Calculated properties

Q: What does PBE+D3 give for monoclinic Al$_2$In$_2$GaP$_5$ in Pm, No. 6 (remark: doubtful: it includes the strain energy of another functional's geometry)?
A: The mixing enthalpy with respect to R3m In$_4$GaP$_5$ and R3m Al$_4$GaP$_5$ is 5.553 meV per atom.